Simulation summary

a collision-limit estimate on PBE0-D3(BJ) gives the gas-phase reaction In(mmp)3 → In(mmp)2 + mmp (mmp: 1-methoxy-2-methyl-2-propoxo) (remark: not checked against measurements) a log10(k∞,max/s⁻¹) at 200 °C of -15.2, a log10(k∞,max/s⁻¹) at 300 °C of -8.7 and a log10(k∞,max/s⁻¹) at 400 °C of -4.2.
a collision-limit estimate on PBE0-D3(BJ) predicts that the gas-phase reaction SiCl3Br → SiCl2Br + Cl (remark: not checked against measurements) has a log10(k∞,max/s⁻¹) at 200 °C of -30.5, a log10(k∞,max/s⁻¹) at 300 °C of -22.1 and a log10(k∞,max/s⁻¹) at 400 °C of -16.2.
a collision-limit estimate on PBE0-D3(BJ) predicts that the gas-phase reaction Ru(CO)4(PH3) → Ru(CO)3(PH3) + CO (remark: not checked against measurements) has a log10(k∞,max/s⁻¹) at 200 °C of 1.8, a log10(k∞,max/s⁻¹) at 300 °C of 4.6 and a log10(k∞,max/s⁻¹) at 400 °C of 6.6.
a collision-limit estimate on ωB97M(2)//PBE0-D3(BJ) predicts that the gas-phase reaction ZrH(NMe2)3 → ZrH(NMe2)2 + NMe2 (remark: not checked against measurements) has a log10(k∞,max/s⁻¹) at 200 °C of -23.1, a log10(k∞,max/s⁻¹) at 300 °C of -15.6 and a log10(k∞,max/s⁻¹) at 400 °C of -10.4.
a collision-limit estimate on ωB97M(2)//PBE0-D3(BJ) gives the gas-phase reaction B(iBu)3 → B(iBu)2 + iBu (remark: not checked against measurements) a log10(k∞,max/s⁻¹) at 200 °C of -25.0, a log10(k∞,max/s⁻¹) at 300 °C of -16.8 and a log10(k∞,max/s⁻¹) at 400 °C of -11.1.
a collision-limit estimate on r²SCAN-D4//PBE0-D3(BJ) gives the gas-phase reaction Si(SiMe3)(OMe)3 → Si(OMe)3 + SiMe3 (remark: not checked against measurements) a log10(k∞,max/s⁻¹) at 200 °C of -15.2, a log10(k∞,max/s⁻¹) at 300 °C of -9.2 and a log10(k∞,max/s⁻¹) at 400 °C of -4.9.
a collision-limit estimate on ωB97M-V//PBE0-D3(BJ) predicts that the gas-phase reaction MoMe6 → MoMe5 + Me (remark: not checked against measurements) has a log10(k∞,max/s⁻¹) at 200 °C of 9.3, a log10(k∞,max/s⁻¹) at 300 °C of 11.2 and a log10(k∞,max/s⁻¹) at 400 °C of 12.4.
a collision-limit estimate on r²SCAN-D4//PBE0-D3(BJ) gives the gas-phase reaction TiH2 → TiH + H (remark: not checked against measurements) a log10(k∞,max/s⁻¹) at 200 °C of -12.3, a log10(k∞,max/s⁻¹) at 300 °C of -7.4 and a log10(k∞,max/s⁻¹) at 400 °C of -3.9.
a collision-limit estimate on ωB97M-V//PBE0-D3(BJ) predicts that the gas-phase reaction Al(NEt2)3 → Al(NEt2)2 + NEt2 (remark: not checked against measurements) has a log10(k∞,max/s⁻¹) at 200 °C of -22.9, a log10(k∞,max/s⁻¹) at 300 °C of -15.3 and a log10(k∞,max/s⁻¹) at 400 °C of -9.9.
a collision-limit estimate on ωB97M(2)//PBE0-D3(BJ) gives the gas-phase reaction SiCpCl3 → SiCl3 + Cp (remark: not checked against measurements) a log10(k∞,max/s⁻¹) at 200 °C of -16.0, a log10(k∞,max/s⁻¹) at 300 °C of -9.7 and a log10(k∞,max/s⁻¹) at 400 °C of -5.3.
a collision-limit estimate on PBE0-D3(BJ) predicts that the gas-phase reaction Co(acnac)3 → Co(acnac)2 + acnac (acnac: 4-methylamino-3-penten-2-onato) (remark: not checked against measurements; the functionals disagree widely; a ground state's spin is unsure) has a log10(k∞,max/s⁻¹) at 200 °C of 8.0, a log10(k∞,max/s⁻¹) at 300 °C of 10.7 and a log10(k∞,max/s⁻¹) at 400 °C of 12.7.
a collision-limit estimate on CCSD(T)//PBE0-D3(BJ) predicts that the gas-phase reaction ZnMe(OMe) → ZnMe + OMe (remark: not checked against measurements) has a log10(k∞,max/s⁻¹) at 200 °C of -24.3, a log10(k∞,max/s⁻¹) at 300 °C of -16.9 and a log10(k∞,max/s⁻¹) at 400 °C of -11.8.